Computed values

We ran r2SCAN+rVV10 on monoclinic (P21/c) HfO2 with Gd on 6.25% of the cation sites and compensating vacancies on 1.56% of the O sites (clamped to the polar phase's (001) plane at 0% biaxial strain, in its own lowest orientation, one quasi-random Hf30Gd2O63 cell) and found that its mean Born effective charge of Gd is 3.93 e, its mean Born effective charge of Hf is 5.10 e and its mean Born effective charge of O is -2.56 e.